PBE gives Al10NbW (P312) (ε_biax = -1.5% in the (0001) plane) (remark: doubtful) an electronic density of states near the Fermi level (within about 0.4 eV) of 0.303 states/eV per atom.
LDA predicts that Mo3ReS8 (Imm2) (+1.2% uniaxial strain along [100]) has an electronic density of states near the Fermi level (within about 0.4 eV) of 0.246 states/eV per atom, a ΔE vs. the undeformed cell of 1.406 meV per atom and a σ (uniaxial, tension positive) of 2.159 GPa.